Simulation summary

hexagonal KSr2AsI2 (P-6m2) by PBE => min. optical phonon freq. at Γ (imag. as negative) 39.94 cm⁻¹
MgGa3 (Pm-3m), on the lattice of LuGa3 by rev-vdW-DF2 => elastic stiffness constant C44 12.25 GPa, polycrystalline Poisson's ratio ν (Hill average) 0.390, longitudinal acoustic velocity (polycrystalline average) 3.554 km s⁻¹, polycrystalline transverse sound velocity 1.508 km s⁻¹, θD from the mean sound velocity 192.7 K
cubic InGa3N4 (indium gallium nitride) (Pm-3m) by GFN1-xTB (tight binding) => B0 116 GPa
NiS (Fm-3m) by revTPSS => density of electronic states g(E) within roughly 0.4 eV on either side of the Fermi level 0.683 states/eV per atom